First-principles data

EtNH2 adsorbed on amorphous SiO2 with 4.1 OH per nm², undissociated, 0.69 molecules/nm² by r2SCAN+rVV10 (remark: one small patch, and a learned potential made the glass; the surface is metastable, as it has a lower form) => d_min(H···N) for O-H···N hydrogen bonds donated by the surface 1.48 Å, largest change in C–N bond distance upon adsorption 0.013 Å